Simulation summary

BaZn2O3 (space group Immm), (010) surface by r²SCAN+rVV10 -> surface energy γ 1.0 J/m^2
Ga5CoHf (113) (space group P4/mmm), non-spin-polarized by DFT-r2SCAN -> surface energy γ 1.2 J/m^2
TiZr3N4 (01-15) (space group R-3m) by DFT-r2SCAN -> surface energy γ 1.9 J/m^2
SnSi3O8 (233) (space group Immm) by DFT-r2SCAN -> surface energy γ 1.1 J/m^2
sulvanite TaCu3S4 (311) by DFT-r2SCAN (remark: may be polar) -> surface energy γ 0.7 J/m^2
spinel Fe2MnO4 (100) by r²SCAN+U (remark: may be polar) -> surface energy γ 1.5 J/m^2
Zr4In5 (space group I4/mmm), (411) surface by DFT-r2SCAN -> surface energy γ 1.3 J/m^2
Ni3Si (321) (space group Pm-3n), non-spin-polarized by DFT-r2SCAN -> surface energy γ 1.6 J/m^2
AlPu2Si2 (011) (space group Immm) by DFT-r2SCAN -> surface energy γ 1.2 J/m^2
ScYSe3 (111) (space group Pnma) by DFT-r2SCAN -> surface energy γ 0.7 J/m^2
α-ScO(OH) (space group Pnma), (100) surface by DFT-r2SCAN -> surface energy γ 0.8 J/m^2
hexagonal TaSi2 (10-10) by DFT-r2SCAN -> surface energy γ 2.4 J/m^2